## HfO2:(Gd,F) in the polar Pca2₁ phase, 12.5% cation-site Gd and 6.25% anion-site F, zero external stress, random alloy modelled by one Hf28Gd4O60F4 SQS
r2SCAN+rVV10 results
effective CN of F: 2.8
mean bond length around F: 2.220 Å